{"compound": "a-GaZnO (Ga:Zn = 2:1)", "system": "O atom (bonded to 3 Ga; 3.98 Å from the defect) at interstitial H (charge -1; as H on metal; nearest metals Zn at 1.6 Å, Zn at 1.7 Å, Zn at 2.8 Å, Ga at 3.0 Å and Zn at 3.1 Å)", "method": "HSE06 on r²SCAN geometries", "remark": "such values missed their lab check; a learned potential made the glass; usually not the lowest form at this charge", "¹⁷O quadrupole coupling constant (C_Q) [MHz]": 4.89}
{"compound": "amorphous InGaZnO_x (In/Ga/Zn molar ratio 4/1/1)", "system": "In atom (bonded to 6 O; 3.83 Å from the defect) at an O vacancy holding one H (charge -1; as H on metal; the missing O was bonded to 2 In, 1 Ga and 1 Zn; nearest metals Zn at 2.0 Å, In at 2.2 Å, In at 2.3 Å, Ga at 2.5 Å and Ga at 3.3 Å)", "method": "LAK on r²SCAN geometries", "remark": "such values missed their lab check, which had only other elements; a learned potential made the glass; it may ionize in a larger cell; metals trap two of the electrons, and in HSE06 such forms are almost never as stable as charge +1", "¹¹⁵In NQCC (C_Q) [MHz]": 167}